At the HSE06 ΔSCF on r²SCAN geometries level, an O atom (neighbours Ga at 1.82 Å (which has 4 O), In at 2.02 Å (4 O), Zn at 2.02 Å (5 O); 2.89 Å from the defect) at interstitial H (charge -1; as H on metal; nearest metals Zn at 1.6 Å, In at 1.8 Å, In at 3.4 Å, In at 3.4 Å and Zn at 3.4 Å) in non-crystalline InGaZnO₄ formed by cooling at 3 kelvin per picosecond (remark: not checked against measurements; a learned potential made the glass; usually not the lowest form at this charge; includes a lasting rearrangement of the glass; without the cell's charged background, about 0.2 eV higher per unit of positive charge) shows a ΔE_B(O 1s) with respect to the pristine-film O average of -0.60 eV.